GaEt3 adsorbed on α-cristobalite SiO2(101) with 4.9 single silanols per nm², coverage 0.61 × 10¹⁴ cm⁻², molecular state by r2SCAN+rVV10 -> shortest Ga_ads–O_surf bond distance 2.21 angstrom, largest change in Ga–C bond distance upon adsorption 0.028 angstrom
GaCl3 precursor or gas species adsorbed on hydroxylated anatase TiO2(001), terminal OH site density 4.7/nm², coverage 0.78 × 10¹⁴ cm⁻², molecular state by r2SCAN+rVV10 (remark: the real surface's reconstruction is left out) -> shortest Ga_ads–O_surf bond distance 1.91 angstrom, d_min(H···Cl) for O-H···Cl hydrogen bonds donated by the surface 2.27 angstrom, largest change in Ga–Cl bond distance upon adsorption 0.063 angstrom